First-principles data

calcium lead tin oxide CaPbSn<sub>2</sub>O<sub>6</sub> in Pmm2 by PBE+D3(BJ) → E<sub>f</sub> -1.7 eV/atom
SrPbZrSnO<sub>6</sub> in I-4 by PBE → E<sub>f</sub> -2.3 eV/atom